Computed values

When the initial uptake of tetraisopropoxohafnium after the inhibitor aniline (100 Pa; a layer with a one-molecule gap in each cell wherever it stays) on bare W(110) versus amorphous Si3N4 with 4.3 NH2 and 4.3 NH per nm² (precursor at 10 Pa) is calculated with transition-state theory on optB88-vdW//r2SCAN+rVV10 (no better than guessing on published processes) (remark: r2SCAN+rVV10 missed its lab check on sticking probabilities; first steps on ideal surfaces, not a film's selectivity; one patch of a glass that a learned potential made; the slab has a lower form; this approach missed its lab check on selectivity; uptake on W(110) may be too high), the base-10 logarithm of the uptake rate on W(110) relative to Si3N4 at 150 °C is 0.0, the base-10 logarithm of the uptake rate on W(110) relative to Si3N4 at 250 °C is 0.0 and the base-10 logarithm of the uptake rate on W(110) relative to Si3N4 at 350 °C is 0.2.